First-principles data

We ran GGA-PBEsol on an O_N center (site 1 of 4) in Ge₃N₄ in P31c, #159 (substitution level 1/16) and found that its energy of substitution is -0.4 eV.